Simulation summary

a-HfO2 (6.7 OH/nm²), reaction Hf(NEtMe)4 → HfC12H32N4(H)* (in which the surface's O-H bond parts, with what it took from the surface in brackets; Hf(NEtMe)4 = tetrakis(ethylmethylamido)hafnium) at a full inhibitor layer of bis(dimethylamino)dimethylsilane (bound by SiMe2(NMe2)2 + H* → SiC4H12N* + C2H7N; 1.7 per nm²), 1.19 nm² surface unit cell by optB88-vdW//r2SCAN+rVV10 (remark: not checked against measurements; one patch of a glass that a learned potential made) => transition-state level, with the zero of energy at the separated reactants -0.78 eV, increase in TS energy caused by the inhibitor, relative to the uninhibited surface, each at its best site 0.96 eV